First-principles data

cubic CoRh3 (space group Pm-3m) / HSE06 / magnetic moment: 1.04 Bohr magnetons per atom
tetragonal InRu3Ti2 (space group P4/mmm) / r2SCAN / heat of formation: -0.62 eV/atom
cubic BiRb3Se4 (space group I-43m) / PET-OMAD-S (machine-learned potential) / C11: 31.30 GPa / C12: 6.59 GPa / C44: 0.16 GPa
rhombohedral In2CdSiO6 (space group R-3) / PBEsol+D3 / mh* (harmonic average over directions): 1.681 m_e